{"formula": "Ta4Nb3W3", "sg": "#38", "xc": "r2SCAN+SOC", "remark": "doubtful: it includes the strain energy of another functional's geometry", "ΔH_mix relative to Ta2W3 (I4/mmm) and Ta2Nb3 (I4/mmm) [meV atom⁻¹]": 17.85}